First-principles data

HSE run on Cu3ZnCo4O12 in Im-3 finished: sizes of the largest moments within atomic spheres (O) = 0.16 μB
r2SCAN+rVV10 run on GaTh₄Se₃ in Pm-3m, no. 221 finished: states at Fermi level with spin-orbit coupling = 0.75 per eV per atom
r²SCAN run on Ba₂Rh₃ in Fdd2, no. 43 finished: mean Bader basin volume (Ba) = 25.7 Å³, mean Bader basin volume (Rh) = 23.6 Å³
r²SCAN run on HfZrZn₂In in Amm2, no. 38 finished: unscreened plasma energy of free electrons = 3.50 eV, least unscreened plasma energy over polarisations = 3.17 eV, lowest plasmon = 14.51 eV, sunlight absorbed by an opaque piece = 46 %, daylight through a 10 nm film = 23 %, width of hyperbolic range = 0.00 eV
r²SCAN run on MnIr₃ in I4/mmm, no. 139 finished: electrons per atom (filled shells, Mn 3d) = 5.6, band centre from the Fermi level (filled shells, Mn 3d) = -2.91 eV, electrons per atom (filled shells, Ir 5d) = 7.9, band centre from the Fermi level (filled shells, Ir 5d) = -3.57 eV
r2SCAN+U shifted to the HSE06 gap run on ZrVSi₂O₇ in C2, no. 5 finished: refractive index at long wavelengths = 1.82, electronic permittivity = 3.31, refractive index at 589 nm = 1.86, birefringence at long wavelengths = 0.069, birefringence at 589 nm = 0.095, Abbe number = 23
r²SCAN run on Y₈Ir in P-62m, no. 189 finished: states at Fermi level with spin-orbit coupling = 1.10 per eV per atom, cohesive energy with spin-orbit coupling = 4.53 eV/atom
r2SCAN + SOC run on InAlIrO₆ in P-31c, no. 163 finished: magnetic anisotropy constant = 16.3 MJ/m³, magnetic anisotropy energy = 10 meV per magnetic atom
r²SCAN run on La₇PN₅ in Cmcm, no. 63 finished: states at the Fermi level = 0.30 per eV per atom
r2SCAN+rVV10 run on CaAg₂SiSe₄ in I222, no. 23 finished: formation energy = -0.79 eV/atom
r²SCAN run on VMnB2 in Pnma finished: volume = 8.9 Å³/atom
r²SCAN run on Cs₂PtHgH₆ in P-3m1, no. 164 finished: electron mass (in the ab plane) = 0.93 m_e, electron mass (along c) = 1.0 m_e